| Compound | System | Theory | Smallest-magnitude principal value of the ¹³C hyperfine tensor [MHz] | ¹³C hyperfine principal value A2 (intermediate in magnitude) [MHz] | ¹³C hyperfine principal value Azz (largest in magnitude) [MHz] | Part of the ¹³C hyperfine constant a_iso due to core-electron spin polarization [MHz] |
|---|---|---|---|---|---|---|
| 3C-SiC | Fe substituting for Si, 3C polytype, charge -1, spin 5/2, about Td symmetry, nucleus: C with 4 Si at 1.88 to 1.89 Å, 3.61 Å from the atom with the most spin, mean of 12 alike | HSE06 hybrid DFT | 0.41 | -0.52 | -0.61 | -0.06 |